When nitrogen vacancy (V_N) in the vicinity of the SiO₂/GaN(11̄00) interface (1.7 Å into the GaN from interface 1, total charge +1, reaction: the N vacancy + H2 → 2 H on its cations) is calculated with r²SCAN (remark: one path at one site in one model; may include a change elsewhere in the stack; only H's modes are counted, with one too many at the saddle; not checked against measurements), the change in forward barrier height due to zero-point energy, for hydrogen is -0.055 eV, the forward-barrier shift from zero-point motion with deuterium is -0.039 eV, the ΔZPE of the reverse barrier with hydrogen is -0.010 eV, the ΔZPE of the reverse barrier with deuterium is -0.007 eV, the zero-point energy of the products minus that of the reactants, with hydrogen is -0.045 eV and the ZPE correction to the reaction energy (D) is -0.032 eV.
We ran r²SCAN+rVV10 on a short-circuited W(110)/wurtzite Al₀.₆₇Sc₀.₃₃N(0001)/W(110) capacitor (8 cation planes thick, ordered alloy with zigzag chains of the rarer cation, bcc W strained to fit the film, abrupt single-domain model, with 2/3 N added for each outermost cation at its top interface, polarized toward the top interface, planes counted from the interface that the polarization points away from) (remark: not checked against measurements) and found that its average cation Bader charge in cation layer 1 is 2.18 e, its average cation Bader charge in cation layer 2 is 2.22 e, its average cation Bader charge in cation layer 3 is 2.22 e, its average cation Bader charge in cation layer 4 is 2.22 e, its average cation Bader charge in cation layer 5 is 2.22 e and its average cation Bader charge in cation layer 6 is 2.22 e.
We ran r²SCAN on an O atom (bonded to 2 Ga and 1 Zn; 2.42 Å from the defect) at interstitial H (charge -1; as a hydroxyl; nearest metals Zn at 2.3 Å, Zn at 2.4 Å, Ga at 2.6 Å, Zn at 2.8 Å and Ga at 3.1 Å) in a-In–Ga–Zn–O with cation ratio In:Ga:Zn = 1:2:1 (remark: such values missed their lab check; a learned potential made the glass; metals trap two of the electrons, and in HSE06 such forms are almost never as stable as charge +1) and found that its electric quadrupole coupling constant C_Q of the O-17 nucleus is 6.11 MHz and its asymmetry parameter of the nuclear quadrupole interaction is 0.75.
We ran HSE06 on r²SCAN geometries on an In atom (neighbours O at 2.10, 2.12, 2.13, 2.16 and 2.18 Å; nearest metal In at 2.91 Å; 6.88 Å from the defect) at interstitial H (charge 0; as a hydroxyl; nearest metals Ga at 2.4 Å, Zn at 2.6 Å, In at 2.7 Å, Ga at 3.2 Å and Zn at 3.2 Å) in a-InGaZnO₄ at a low density of 4.75 g/cm³ (remark: not checked against measurements; a learned potential made the glass; it may ionize in a larger cell; this method's Ga and In couplings were 30 to 70% too small in two measured radicals; the isotropic part lacks core polarization) and found that its A_iso(¹¹⁵In) is 84.0 MHz, its smallest-magnitude principal value of the ¹¹⁵In hyperfine tensor is 83.0 MHz, its ¹¹⁵In hyperfine interaction along the principal axis of second-strongest coupling is 84.0 MHz and its principal hyperfine parameter Aii of ¹¹⁵In (largest in magnitude) is 86.0 MHz.
We ran HSE06 ΔSCF on r²SCAN geometries on an O atom (neighbours Ga at 1.83 Å (which has 4 O), Ga at 1.87 Å (5 O), Ga at 1.93 Å (5 O); 2.48 Å from the defect) at an O vacancy holding two H (charge 0; as two H on metals; the missing O was bonded to 3 Ga; nearest metals Ga at 1.9 Å, Ga at 2.1 Å, Ga at 2.6 Å, Ga at 3.0 Å and Ga at 3.4 Å) in amorphous Ga-Zn-O with Ga:Zn = 5:1 (remark: not checked against measurements; a learned potential made the glass) and found that its O 1s binding energy relative to the average for oxygen in the defect-free film is -0.02 eV.
When gaseous SnH2I2 (name: dihydridodiiodotin) is calculated with binary-encounter-Bethe (BEB) theory on G0W0 levels//ωB97X-D3(BJ) (remark: not checked against measurements), the total cross section for ionization by electron impact at 10 eV is 0.0411 Å², the total cross section for ionization by electron impact at 12 eV is 1.68 Å², the total cross section for ionization by electron impact at 15 eV is 4.92 Å², the total cross section for ionization by electron impact at 20 eV is 9.12 Å², the total cross section for ionization by electron impact at 30 eV is 13.8 Å² and the total cross section for ionization by electron impact at 50 eV is 16.1 Å².
When As on N's site next to Fe on Ga's site in wurtzite GaN [P63mc] (charge -1, spin 2, about C1 symmetry, nucleus: Fe with 3 N at 1.98 to 2.08 Å and 1 As at 2.31 Å, part of the defect and with the most spin) is calculated with PBEsol on HSE06 geometries (remark: transition-metal guests' couplings missed their lab check; the orbital term is left out, and may be large), the isotropic hyperfine constant a of iron-57 is -8.17 MHz and the ⁵⁷Fe dipolar hyperfine parameter A_dip (A∥ = A_iso + 2A_dip) is 4.88 MHz.
When mode I cleavage on (101) in titanium(IV) oxide [#141] (anatase structure, cut between atomic planes 1.18 Å apart, with O outermost on both sides) is calculated with r²SCAN+rVV10 on r²SCAN geometries (remark: not checked against measurements), the unrelaxed work of separation (both surfaces combined) is 3.17 J m-2 and the σ_max of the rigid traction–separation curve (estimated at the r²SCAN peak position) is 26.2 GPa.
We ran GGA-PBEsol on an isolated Ru adatom at the A step of stepped Pd(111) (square microfacet) (remark: the adatom is metastable, as it's lower once it enters or rearranges the surface) and found that its minimum Pd distance at the step's foot is 2.49 Å, its net Bader charge at the bottom of the step is 0.35 e and its absolute Hirshfeld spin moment at the foot of the step is 2.28 μ_B.
We ran r²SCAN on an O atom (neighbours Zn at 1.91 Å (which has 4 O), Zn at 2.06 Å (4 O), Zn at 2.07 Å (4 O), In at 2.14 Å (2 O); 3.1 Å from the defect) at an O vacancy holding one H (charge 0; as H on metal; the missing O was bonded to 2 In and 2 Zn; nearest metals In at 1.6 Å, In at 2.1 Å, Zn at 2.3 Å, Zn at 3.1 Å and Zn at 3.5 Å) in a-In–Ga–Zn–O with cation ratio In:Ga:Zn = 5:1:6 (remark: a learned potential made the glass; it may ionize in a larger cell; this form is never the stable one in HSE06) and found that its atomic s spin population ρs in the PAW sphere is 0.005 electrons and its p spin population ρp inside the atom's PAW sphere is 0.052 electrons.
We ran r²SCAN on an O atom (bonded to 3 Ga; 3.12 Å from the defect) at an O vacancy with one H 2.8 Å away (charge -1; as H on metal; the missing O was bonded to 2 Ga and 1 Zn; the metals nearest to the vacant site are Ga at 1.5 Å, Ga at 1.5 Å, Zn at 2.6 Å, Ga at 3.5 Å and Zn at 3.5 Å) in amorphous Ga-Zn oxide (Ga:Zn = 2:1) (remark: not checked against measurements; a learned potential made the glass; metals trap two of the electrons; without the cell's charged background, about 0.2 eV higher per unit of positive charge; with the core hole its sign may differ) and found that its initial-state contribution to the O 1s binding energy shift from the average over O atoms in the defect-free film is -0.07 eV and its initial-state contribution to the O 1s binding energy shift, referenced to the same atom with no defect present is -0.14 eV.
We ran r²SCAN+rVV10 on free-standing 1T-HfSe₂ monolayer with Si at the Se site (remark: such values missed their lab check) and found that its (−/2−) CTL above the VBM is 0.97 eV, its (−/2−) CTL below the CBM is -0.02 eV and its vacuum-aligned ε(-1/-2) is -4.93 eV.
We ran r²SCAN on an O atom (bonded to 4 Zn; 3.83 Å from the defect) at interstitial H (charge -1; as H on metal; nearest metals Zn at 1.6 Å, Zn at 1.7 Å, Zn at 3.1 Å, Zn at 3.5 Å and Ga at 3.5 Å) in amorphous Ga-Zn oxide (Ga:Zn = 1:5) (remark: not checked against measurements; a learned potential made the glass; usually not the lowest form at this charge; includes a lasting rearrangement of the glass; without the cell's charged background, about 0.2 eV higher per unit of positive charge; with the core hole its sign may differ) and found that its initial-state contribution to the O 1s binding energy shift from the average over O atoms in the defect-free film is 0.00 eV and its initial-state contribution to the O 1s binding energy shift, referenced to the same atom with no defect present is 0.05 eV.
When a Zn atom (bonded to 4 O; 3.49 Å from the defect) at interstitial H (charge -1; as H on metal; nearest metals In at 1.8 Å, In at 2.7 Å, Zn at 2.9 Å, In at 2.9 Å and Zn at 3.5 Å) in amorphous In-Zn-O with In:Zn = 1:1 is calculated with r²SCAN (remark: such values missed their lab check; a learned potential made the glass; the structure isn't a minimum in HSE06; usually not the lowest form at this charge), the ⁶⁷Zn NMR quadrupolar coupling parameter C_Q is 25.2 MHz and the asymmetry parameter of the nuclear quadrupole interaction is 0.72.
We ran rev-vdW-DF2 on the reaction H2O2* → 2 OH* on Rh(111) precovered with 2.5 Me-amd per nm² (1.57 nm² cell, Me-amd: N,N'-dimethylacetamidinate) (remark: this method missed its lab check on clean surfaces' barriers; any barrier to entering the layer is left out) and found that its transition-state energy referenced to the vapor-phase reactant is -0.80 eV.
We ran HSE on Si-site Ir in beta-trisilicon tetranitride [#176] (charge -2, spin 1/2, about C1 symmetry, nucleus: N with 2 Si at 1.64 Å and 1 Ir at 2.14 Å, 2.14 Å from the atom with the most spin) (remark: the ground state is unsure) and found that its ¹⁴N Fermi contact hyperfine constant is 32.5 MHz, its axial part b of the ¹⁴N hyperfine interaction (A∥ = a_iso + 2b) is 5.12 MHz, its quadrupolar coupling constant CQ for nitrogen-14 is -1.53 MHz, its nuclear quadrupole coupling asymmetry η is 0.39, its integrated spin magnetization in the atom's Voronoi volume is 0.105 electrons and its s contribution to the site's PAW-sphere spin magnetisation is 0.011 electrons.